First-principles data

We ran optB86b-vdW on orthorhombic AgAlSeS (I2₁2₁2₁) (remark: doubtful: the cell and its end members may not have kept one structure) and found that its mixing enthalpy with respect to I4̄2d AgAlS₂ and I4̄2d AgAlSe₂ is 4.755 meV/atom.